First-principles data

At the r2SCAN+rVV10 level, the band of the torsion of OH bonded to Si (mixed with the rock of CH3 bonded to N; the higher in wavenumber of 2 such; one mode per cell) at the reacting site after the step Al-O-H* + Hf(NMe2)4 → Al-O-Hf(NMe2)3* + HNMe2 (earlier: AlMe3 monomer binds at O-H and loses Me as CH4, then H2O replaces the grafted group's Me with OH, releasing CH4 (twice)) on Q³ α-cristobalite SiO2(101) surface (4.9 SiOH nm⁻²) (1.6 nm² cell) (remark: not checked against measurements; the product may have lower forms) shows a per-cell infrared absorption intensity for light polarized normal to the surface of 4.6 km/mol.